Relaxed structures from a DFT study of one impact of a neutral 25 eV Ar atom on bare monoclinic ZrO2(-111); incident along the normal, aimed at a point 0.1 Å from the highest Zr atom, on a line that passes 1.71 Å from O at the top and 0.10 Å from Zr 0.9 Å below the top

They can include metastable forms, forms that only their symmetry keeps from distorting, and reference structures, such as a clean host or a free molecule. Many lattices were held, and may come from another functional. Learned potentials proposed many of the starting structures, and made any amorphous part.

A slab after an impact (96 O and 48 Zr atoms), relaxed in r2SCAN with the first 27 atoms held:
144
Lattice="11.9703 0 0 -4.9808 11.1149 0 0 0 26.1" pbc="T T F"
O 8.003 3.232 2
O 2.352 6.937 2
O -3.298 10.642 2
O 10.682 0.442 2.446
O 5.031 4.147 2.446
O -0.619 7.852 2.446
O 4.436 0.532 2.537
O -1.214 4.237 2.537
O 5.106 7.942 2.537
O 8.232 0.659 2.926
Zr 9.528 2.347 2.899
O 2.582 4.364 2.926
Zr 3.877 6.052 2.899
O -3.069 8.069 2.926
Zr -1.773 9.757 2.899
O 1.8 2.027 3.142
O 8.12 5.732 3.142
O 2.47 9.437 3.142
Zr 3.832 2.599 3.155
Zr -1.819 6.304 3.155
Zr 4.501 10.009 3.155
Zr 6.307 0.128 3.431
Zr 0.589 0.353 3.428
Zr 0.657 3.833 3.431
Zr 6.909 4.058 3.428
Zr 6.977 7.538 3.431
Zr 1.258 7.762 3.428
O 5.881 2.14 3.96
O 0.231 5.847 3.961
O 6.55 9.551 3.96
O -0.567 2.255 4.152
O 5.752 5.961 4.154
O 0.103 9.663 4.157
O 8.614 3.125 4.501
O 2.96 6.832 4.502
O -2.686 10.522 4.505
O 3.754 2.933 5.145
O -1.895 6.648 5.143
O 4.423 10.345 5.145
O 6.692 0.19 5.529
O 1.04 3.892 5.527
O 7.359 7.598 5.528
O 0.256 0.305 5.736
O 6.573 4.007 5.737
O 0.92 7.711 5.757
Zr 5.533 2.067 6.09
Zr -0.119 5.771 6.091
Zr 6.199 9.479 6.089
O 4.255 0.451 6.304
Zr -0.269 2.292 6.311
O -1.395 4.153 6.305
Zr 6.052 5.996 6.314
O 4.928 7.861 6.308
Zr 0.404 9.702 6.318
Zr 8.605 3.546 6.518
Zr 2.956 7.251 6.521
Zr -2.693 10.96 6.521
O 9.737 1.711 6.551
O 4.087 5.415 6.55
O -1.558 9.125 6.607
Zr 8.465 0.133 6.801
Zr 2.815 3.835 6.798
Zr -2.84 7.541 6.799
O 1.791 1.864 7.124
O 8.109 5.564 7.124
O 2.472 9.272 7.122
O 7.303 1.972 7.327
O 1.656 5.67 7.321
O -4.002 9.386 7.325
O 4.537 2.944 7.674
O -1.136 6.621 7.666
O 5.211 10.359 7.675
O -0.278 2.655 8.393
O 6.042 6.355 8.395
O 0.418 10.096 8.385
O 8.922 3.62 8.753
O 3.28 7.326 8.752
O -2.384 11.047 8.75
O 2.469 3.742 8.949
O -3.191 7.442 8.947
O 8.125 0.036 8.952
Zr 1.445 1.771 9.266
Zr 7.766 5.471 9.267
Zr 2.121 9.177 9.261
O 0.843 7.59 9.443
O 0.182 0.187 9.55
Zr 7.628 2.046 9.571
O 6.503 3.891 9.551
Zr 1.973 5.751 9.558
Zr -3.674 9.458 9.559
Zr -1.12 7.02 9.733
O 5.656 1.454 9.785
Zr 4.535 3.314 9.752
O 0.002 5.155 9.782
O 6.321 8.86 9.775
Zr 5.204 10.721 9.755
Zr -1.271 3.534 9.973
Zr 5.05 7.239 9.975
Zr -0.601 10.947 9.959
O 9.659 1.588 10.344
O 4.006 5.293 10.344
O -1.636 9.009 10.279
O 3.224 1.717 10.524
O -2.426 5.414 10.518
O 3.894 9.123 10.53
O 0.519 2.69 10.914
O 6.84 6.394 10.916
O 1.181 10.082 10.905
O 7.599 2.42 11.594
O 1.947 6.149 11.577
O -3.698 9.814 11.588
O 4.813 3.352 11.927
O -0.837 7.066 11.886
O 5.493 10.756 11.926
O 10.347 3.446 12.092
O 4.7 7.153 12.093
O -0.957 10.852 12.075
Zr 3.598 1.761 12.614
Zr -2.051 5.473 12.605
Zr 4.271 9.171 12.624
Zr 9.321 1.533 12.663
Zr 3.669 5.239 12.657
Zr -1.98 8.943 12.652
Zr 0.426 2.993 12.899
Zr 6.747 6.698 12.903
Zr 1.094 10.4 12.892
O 2.466 3.553 13.005
O -3.174 7.256 13.008
O 3.138 10.967 12.991
O 1.659 1.208 13.057
O 7.98 4.914 13.055
O 2.332 8.624 13.065
Zr 6.688 3.244 13.185
Zr 1.035 6.951 13.18
Zr -4.613 10.649 13.184
O 5.459 1.343 13.516
O -0.19 5.071 13.509
O 6.131 8.763 13.544
O -0.102 8.86 13.65
O 11.203 1.452 13.655
O 5.548 5.16 13.654
O 8.222 2.378 14.085
O 2.57 6.087 14.076
O -3.067 9.789 14.077
